* trigonal CdPd5Au3In3Sn3 [#157], distant pair: DFT (LDA) electronic DOS in a window of about ±0.4 eV centered on the Fermi energy 0.350 states/eV per atom
* Nb2WMoS8 [P-6m2]: DFT (r2SCAN) (remark: doubtful) electronic DOS in a window of about ±0.4 eV centered on the Fermi energy 0.350 states/eV per atom
* trigonal FeCo2 [#164], Pt replacing Fe, Pt doping level: 25%: DFT-PBEsol electronic DOS in a window of about ±0.4 eV centered on the Fermi energy 1.095 states/eV per atom, spin polarization P close to the Fermi level -49.14 %, net spin magnetic moment per cell 20.95 μB, maximum spin magnetic moment on a single atom 2.425 μB
* fcc Co, Ni at a substitutional site, sublattice concentration 1/27: DFT-PBEsol electronic DOS in a window of about ±0.4 eV centered on the Fermi energy 1.117 states/eV per atom, spin polarization P close to the Fermi level -62.52 %, net spin magnetic moment per cell 43.19 μB, maximum spin magnetic moment on a single atom 1.696 μB
* cubic TaV4Mo [#216], Fe replacing vanadium, sublattice concentration 1/16: DFT (r2SCAN) (remark: doubtful: the average over energy may be far from the value at the Fermi level itself, and can even change the other way) electronic DOS in a window of about ±0.4 eV centered on the Fermi energy 0.571 states/eV per atom
* monoclinic Ba2Mg3Zr2Co2 [#10]: DFT-PBE electronic DOS in a window of about ±0.4 eV centered on the Fermi energy 0.874 states/eV per atom
* monoclinic TaNbAl6 [#12]: DFT-PBE electronic DOS in a window of about ±0.4 eV centered on the Fermi energy 0.174 states/eV per atom
* Rh3Pb2Se2 [R-3m], Mn substituting for Pb (6-fold site), 1 in 8: DFT (LDA) electronic DOS in a window of about ±0.4 eV centered on the Fermi energy 0.450 states/eV per atom, spin polarization P close to the Fermi level 2.02 %, net spin magnetic moment per cell 4.964 μB, maximum spin magnetic moment on a single atom 4.544 μB
* WC-type NbN, neutral N self-interstitial, 36 atoms per supercell: DFT (LDA) electronic DOS in a window of about ±0.4 eV centered on the Fermi energy 0.183 states/eV per atom
* trigonal TaWMoS6 [#156], Te replacing S (site 4 of 6), sublattice concentration 1/24: r2SCAN+D3(BJ)-ATM electronic DOS in a window of about ±0.4 eV centered on the Fermi energy 0.239 states/eV per atom
* RuRhAl2 [P4/mmm]: DFT-PBEsol electronic DOS in a window of about ±0.4 eV centered on the Fermi energy 0.414 states/eV per atom
* tetragonal HfTiV4H8 [#82]: DFT-PBE electronic DOS in a window of about ±0.4 eV centered on the Fermi energy 0.518 states/eV per atom, formation energy referenced to the I41/a phases of HfV2H4 and TiV2H4 1.088 meV atom⁻¹
* Pu2C3-type La2C3, neutral C vacancy, 40 atoms per supercell: r2SCAN+D3(BJ) electronic DOS in a window of about ±0.4 eV centered on the Fermi energy 0.516 states/eV per atom
* ReTcO6 [P4/mmm]: DFT-PBE electronic DOS in a window of about ±0.4 eV centered on the Fermi energy 0.260 states/eV per atom
* ω-WB2: DFT (LDA) electronic DOS in a window of about ±0.4 eV centered on the Fermi energy 0.281 states/eV per atom
* tetragonal Zr2Ga [#140]: DFT (r2SCAN) electronic DOS in a window of about ±0.4 eV centered on the Fermi energy 0.922 states/eV per atom
* monoclinic AgAuNi4Sn4 [#6], As replacing Sn (site 2 of 4), As doping level: 25%: PW91 electronic DOS in a window of about ±0.4 eV centered on the Fermi energy 0.394 states/eV per atom
* monoclinic Li2MgAg4Cd [#12]: DFT (r2SCAN) electronic DOS in a window of about ±0.4 eV centered on the Fermi energy 0.299 states/eV per atom
* α-Ta2C [#164]: rev-vdW-DF2 electronic DOS in a window of about ±0.4 eV centered on the Fermi energy 0.277 states/eV per atom
* Pt2Si3 [P63/mmc], neutral Pt-on-Si antisite (4-fold site), 30-atom cell: DFT-PBEsol electronic DOS in a window of about ±0.4 eV centered on the Fermi energy 0.286 states/eV per atom
* CoNiSi [Pnma]: DFT-PBEsol (remark: doubtful) electronic DOS in a window of about ±0.4 eV centered on the Fermi energy 0.720 states/eV per atom
* TaIrCo2 [P4/mmm], Au substituting for Ir, 1 in 8: DFT-PBEsol electronic DOS in a window of about ±0.4 eV centered on the Fermi energy 0.891 states/eV per atom
* hexagonal TaMoS2Se2 [#187], neutral Ta vacancy, 24 atoms per supercell: PBE+D3(BJ) electronic DOS in a window of about ±0.4 eV centered on the Fermi energy 0.396 states/eV per atom
* orthorhombic Ta3ZrNb2Sn2 [#25]: DFT-PBE electronic DOS in a window of about ±0.4 eV centered on the Fermi energy 1.075 states/eV per atom